Simulation summary

Q: What does hybrid DFT (HSE06) give for a Ca_{Si} center in 3C-SiC (charge state -1, 1 unpaired electron) (remark: from a small supercell, whose images affect the defect strongly)?
A: The on-site force constant of Ca along the softest direction is 14.3 eV/Å², the on-site force constant of Ca along the intermediate principal axis is 15.6 eV/Å² and the on-site force constant of Ca along the stiffest direction is 17.1 eV/Å².

Task: estimate the hybrid DFT (HSE06) result for a Ca_{Ga} center in wurtzite GaN (defect charge of -1).
Answer: on-site force constant of Ca along the softest direction 13.3 eV/Å², on-site force constant of Ca along the intermediate principal axis 15.8 eV/Å² and on-site force constant of Ca along the stiffest direction 15.8 eV/Å²